Crystal	Space group	Functional	Result
MgAl3	Pm-3m	r²SCAN with the coupling to phonons	Sommerfeld coefficient γ in r2SCAN 4.48 mJ/(mol K²)
Rb2Au3Tl	Pmma, No. 51	DFT-r2SCAN	formation energy -0.33 eV/atom